According to DFT-r2SCAN, scandium(III) sulfide (Sc2S3) (space group No. 167) has a splitting of the top two valence bands of 0.00 eV.

At the DFT-r2SCAN level, Na4BeAlSi4O12Cl (space group I-4) shows a splitting of the top two valence bands of 0.00 eV.

According to DFT-r2SCAN, CdThTeO6 (space group No. 163) has a splitting of the top two valence bands of 0.00 eV.

At the r2SCAN+rVV10 level, KNaAg2I4 (space group I222) shows a splitting of the top two valence bands of 0.92 eV.

At the r2SCAN+rVV10 level, Cs2AgCl5 (space group I4mm) shows a splitting of the top two valence bands of 0.25 eV.

According to DFT-r2SCAN, Sr4ZrTi3O12 (space group No. 47) has a splitting of the top two valence bands of 0.00 eV.

According to r2SCAN+rVV10, La3Ag3Bi4 (space group No. 220) has a splitting of the top two valence bands of 0.00 eV.

According to r2SCAN+rVV10, moctezumite (PbUTe2O8) has a splitting of the top two valence bands of 0.00 eV.

At the r2SCAN+rVV10 level, K6CdTe4 (space group No. 186) shows a splitting of the top two valence bands of 0.15 eV.

At the DFT-r2SCAN level, cesium hexafluoroscandate (Cs3ScF6) (space group No. 14) shows a splitting of the top two valence bands of 0.00 eV.

At the DFT-r2SCAN level, PbTi2O5 (space group No. 59) shows a splitting of the top two valence bands of 0.04 eV.

According to DFT-r2SCAN, K3TcO5 (space group No. 152) has a splitting of the top two valence bands of 0.00 eV.

According to DFT-r2SCAN, Li6AsS5I (space group No. 9) has a splitting of the top two valence bands of 0.00 eV.

At the r2SCAN+rVV10 level, CsCdRhBr6 (space group No. 149) shows a splitting of the top two valence bands of 0.00 eV.

According to r2SCAN+rVV10, (Cl2)(AsF6) (space group No. 12) has a splitting of the top two valence bands of 0.33 eV.

According to DFT-r2SCAN, NaLuRuH6 (space group No. 216) has a splitting of the top two valence bands of 0.00 eV.

According to r2SCAN+rVV10, BaAg2HfSe4 (space group No. 23) has a splitting of the top two valence bands of 1.66 eV.

According to DFT-r2SCAN, Cu4IBr2Cl (space group No. 121) has a splitting of the top two valence bands of 0.00 eV.

According to DFT-r2SCAN, La2WO4(TeO3)2 (space group No. 15) has a splitting of the top two valence bands of 0.00 eV.

At the DFT-r2SCAN level, stannite-type CZTS shows a splitting of the top two valence bands of 0.00 eV.

According to DFT-r2SCAN, BaSrCr2O8 (space group No. 148) has a splitting of the top two valence bands of 0.00 eV.

According to DFT-r2SCAN, TbBS3 (space group Pna21) has a splitting of the top two valence bands of 0.00 eV.

According to DFT-r2SCAN, BaSi6N8 (space group Imm2) has a splitting of the top two valence bands of 0.43 eV.

According to DFT-r2SCAN, Ca2ZrF8 (space group No. 121) has a splitting of the top two valence bands of 0.00 eV.

At the r2SCAN+rVV10 level, C3H10N2O3 (space group No. 14) shows a splitting of the top two valence bands of 0.00 eV.

According to DFT-r2SCAN, antimony pentoxide (Sb2O5) (space group No. 65) has a splitting of the top two valence bands of 0.19 eV.

At the r2SCAN+rVV10 level, P2N7H12Cl (space group P-1) shows a splitting of the top two valence bands of 0.05 eV.

According to DFT-r2SCAN, Na2TbHoS4 (space group No. 10) has a splitting of the top two valence bands of 0.00 eV.

According to DFT-r2SCAN, FrIn(SO4)2 (space group No. 12) has a splitting of the top two valence bands of 0.10 eV.

According to r2SCAN+rVV10, Tl2YScS4 (space group P2/m) has a splitting of the top two valence bands of 0.94 eV.

At the DFT-r2SCAN level, Ca3P3N7 (space group P2/c) shows a splitting of the top two valence bands of 0.00 eV.

At the DFT-r2SCAN level, CaHAsO4 (space group No. 13) shows a splitting of the top two valence bands of 0.33 eV.